First-principles data

Calculations on tetragonal CuYbAs2 [P4/nmm] with SOGGA yield an average DOS within approximately ±0.4 eV of the Fermi level of 0.241 states/eV per atom.
Calculations on a neutral Vac_Fe center in tetragonal NiPtFe2 [I4/mmm] (simulation box of 32 atoms) with DFT (PBEsol) yield an average DOS within approximately ±0.4 eV of the Fermi level of 0.885 states/eV per atom, an electron spin polarization in an energy window around EF of -25.97 % and a max. atomic spin moment ms of 2.849 μB.
Calculations on orthorhombic Mo2W2Nb3 [Fmmm] with r²SCAN+SOC yield an average DOS within approximately ±0.4 eV of the Fermi level of 0.609 states/eV per atom.
Calculations on a neutral Vac_Co center in tetragonal AgCoRu6 [P4/mmm] (simulation box of 32 atoms) with optB88-vdW yield an average DOS within approximately ±0.4 eV of the Fermi level of 1.479 states/eV per atom.
Calculations on a Ce_Nb center in cubic niobium(II) oxide (NbO) [Pm-3m] (1 out of 12) with r²SCAN+SOC yield an average DOS within approximately ±0.4 eV of the Fermi level of 0.443 states/eV per atom.
Calculations on monoclinic Pd3SrSi [C2/m] with r²SCAN+SOC yield an average DOS within approximately ±0.4 eV of the Fermi level of 0.382 states/eV per atom.
Calculations on a Cd_Zn center (8-fold site) in tetragonal SnZn2Pd4Ge [P4/mmm] (1 out of 8) with DFT-LDA yield an average DOS within approximately ±0.4 eV of the Fermi level of 0.383 states/eV per atom.
Calculations on a neutral Zn vacancy (next to 8 La, 2 Pt and 4 Zn) in La6PtZn5 [C2/m] (36-atom cell) with DFT (PBEsol) yield an average DOS within approximately ±0.4 eV of the Fermi level of 0.915 states/eV per atom.
Calculations on orthorhombic CoMn2B2 [Cmmm] with DFT (r2SCAN) yield an average DOS within approximately ±0.4 eV of the Fermi level of 0.410 states/eV per atom, an electron spin polarization in an energy window around EF of 2.81 % and a max. atomic spin moment ms of 2.596 μB.
Calculations on a neutral Vac_In center (next to 3 N) in trigonal In4N2PAs [P3m1] (simulation box of 32 atoms) with DFT (PBEsol) yield an average DOS within approximately ±0.4 eV of the Fermi level of 0.303 states/eV per atom.
Calculations on a neutral In_Ni center in hexagonal In2AuNi3 [P-6m2] (simulation box of 36 atoms) with DFT (PBEsol) yield an average DOS within approximately ±0.4 eV of the Fermi level of 0.590 states/eV per atom.
With rev-vdW-DF2, we obtain for trigonal PtSSe [P-3m1] an average DOS within approximately ±0.4 eV of the Fermi level of 0.232 states/eV per atom.
Calculations on a neutral Vac_Mo center in tetragonal MoSi [P4/nmm] (simulation box of 32 atoms) with hybrid DFT (HSE06) yield an average DOS within approximately ±0.4 eV of the Fermi level of 0.313 states/eV per atom.
With AM05, we obtain for a Lu_Y center in tetragonal NiRuY2 [P4/mmm] (1 out of 16) an average DOS within approximately ±0.4 eV of the Fermi level of 0.492 states/eV per atom.
Calculations on monoclinic AuAgLa2Si2 [C2/m] with HISS yield an average DOS within approximately ±0.4 eV of the Fermi level of 0.346 states/eV per atom.
With TM, we obtain for tetragonal InSc [P4/mmm] an average DOS within approximately ±0.4 eV of the Fermi level of 0.865 states/eV per atom.
Calculations on a neutral Vac_Al center (next to 8 Al, 3 Nb and 1 Ti) in monoclinic Al9WNbTi [Cm] (simulation box of 36 atoms) with DFT (PBEsol) yield an average DOS within approximately ±0.4 eV of the Fermi level of 0.353 states/eV per atom.
With HSE12s, we obtain for Al substituting for Ge (next to 3 Cu and 6 Sc) in ScCuGe [P31m] (1 in 9) an average DOS within approximately ±0.4 eV of the Fermi level of 0.203 states/eV per atom.
Calculations on a Cr_Al center in rhombohedral AlTi3C [R-3m] (1 out of 7) with hybrid DFT (HSE06) yield an average DOS within approximately ±0.4 eV of the Fermi level of 0.410 states/eV per atom.
Calculations on orthorhombic ScLa2 [Immm] with LDA (VWN) yield an average DOS within approximately ±0.4 eV of the Fermi level of 1.728 states/eV per atom.
Calculations on a Zn_Ga center in monoclinic GaZr4Ge7 [C2] (1 out of 4) with HSE12 yield an average DOS within approximately ±0.4 eV of the Fermi level of 0.187 states/eV per atom.
Calculations on rhombohedral Rh3Ca2P [R-3m] with DFT (r2SCAN) yield an average DOS within approximately ±0.4 eV of the Fermi level of 0.460 states/eV per atom.
Calculations on a Pd_Pt center in rhombohedral NiPtIr2La6 [R3] (1 out of 4) with hybrid DFT (HSE06) yield an average DOS within approximately ±0.4 eV of the Fermi level of 0.609 states/eV per atom.
Calculations on Co4V2Si3Ge [Amm2] with HISS (remark: doubtful: the cells may be in different spin or electronic states, so their differences needn't come from the stated change) yield an average DOS within approximately ±0.4 eV of the Fermi level of 0.243 states/eV per atom, an electron spin polarization in an energy window around EF of 19.56 % and a max. atomic spin moment ms of 2.522 μB.